First-principles data

Formula; System; Functional; Remark; Isotropic ²⁷Al hyperfine coupling a [MHz]; Axial ²⁷Al hyperfine coupling b (A∥ = a + 2b) [MHz]
aluminium nitride (AlN); Ge-Ge pair (Ge_Al–Ge_Al), charge -1, spin 1/2, about Cs symmetry, nucleus: Al with 4 N at 1.82 to 1.90 Å, 4.42 Å from the atom with the most spin, mean of 2 alike; r2SCAN on HSE06 geometries; "this charge is never the stable one; the isotropic part lacks core polarization"; 6.88; 0.18
sapphire (aluminum(III) oxide); vacancy-Hf pair (Va_Al–Hf_Al), charge -3, spin 1/2, about C1 symmetry, nucleus: Al with 6 O at 1.83 to 1.99 Å, 2.92 Å from the atom with the most spin; DD-PBE0 on HSE06 geometries; the isotropic part lacks core polarization; 16.8; 0.54